Computed values

| Compound | Case | Method | Remark | Electronic adsorption energy ΔE_ads, exothermic negative [eV] |
|---|---|---|---|---|
| CH4 adsorbate on Si(111) with a complete Si–CH3 termination layer | molecular adsorption, coverage 0.87 nm⁻² | HSE06-D3//r2SCAN+rVV10 | not checked against measurements | -0.11 |
| NO adsorbed on hydroxylated α-Al2O3(0001), with 15.3 bridging OH per nm² | coverage 0.73 per nm², intact | ωB97M-V//r2SCAN+rVV10 | not checked against measurements | -0.19 |
| N2H4 adsorbed on non-crystalline SiO2 after drying, with strained, exposed Si atoms and 1.4 free OH per square nanometre | molecular adsorption, coverage 0.69 nm⁻² | ωB97M-V//r2SCAN+rVV10 | the same calculation in r2SCAN+rVV10 missed its lab check; one small patch, and a learned potential made the glass; the surface is metastable, as it has a lower form | -1.74 |
| SF6/m-HfO2(-111), hydroxylated (terminal OH: 2.3 nm⁻², bridging OH: 2.3 nm⁻², H2O: 2.3 nm⁻²) | molecular adsorption, coverage 0.76 nm⁻² | HSE06-D3//r2SCAN+rVV10 | not checked against measurements | -0.33 |
| NH3 on Ru(0001) with every fcc hollow filled by H | molecular adsorption, coverage 0.99 nm⁻² | r2SCAN+rVV10 | not checked against measurements | -0.40 |